Benchmark for Chevrel-phase NpMo6Se8

Lattice constant c. Calculations give 11.85 Å with DFT (PBEsol). Measurements give 11.91 Å (rhombohedral, hexagonal axes).

Lattice constant a. Calculations give 9.25 Å with DFT (PBEsol). In the lab it is 9.45 Å (rhombohedral, hexagonal axes).